Simulation summary

At the PBE level, hexagonal Ta4Nb2C3N3 in P-62m (remark: doubtful: it includes the strain energy of another functional's geometry) shows a formation energy of -0.84 eV per atom.
At the PBEsol level, orthorhombic ordered In0.4Ga0.2Al0.4Sb in Imm2 shows a mean electron effective mass of 0.03 electron masses.